DFT results

C incorporated into Al₁₃Ga₂₃N₃₆ / HSE06 configuration-coordinate curves (equal parabolas), with PBE+U band edges corrected to HSE06 / hole capture barrier 0.347 eV
tetragonal PbThF₈ in P4̄, tetragonal / PET-MAD, harmonic (on a structure that the potential relaxed and DFT didn't) / lowest zone-center optical phonon frequency (MLIP, imaginary shown as negative) 105 cm-1 / maximum phonon frequency at Γ from a machine-learned interatomic potential (no NAC) 580 cm-1 / lowest vibrational wavenumber among modes that double the unit cell (machine-learned force field, negative when imaginary) 59 cm-1 / MLIP minimum phonon frequency ω_min (negative if imaginary, otherwise 0) 0 cm-1 / highest phonon frequency from a machine-learned interatomic potential 580 cm-1 / average vibrational frequency calculated with a machine-learned force field 249 cm-1